Calculated properties

When TiAl in P4/mmm (L10 structure, under a constant hydrostatic tension of 2 GPa, in tension along [001], other stresses relaxed, stress and strain counted from the hydrostatic state) is calculated with DFT-PBEsol (remark: not checked against measurements; in r2SCAN an instability sets in before the peak), the ideal strength in tension (first peak of the true stress vs. strain curve) is 27.6 GPa and the nominal tensile strain at the stress maximum is 35 %.
We ran RPBE on Ga2O3 in #167 (α-Al2O3 structure type, tensile axis ∥ [0001], other σij = 0) (remark: the same calculation in r2SCAN missed its lab check; in r2SCAN an instability sets in before the peak) and found that its ideal strength in tension (first peak of the true stress vs. strain curve) is 35.1 GPa.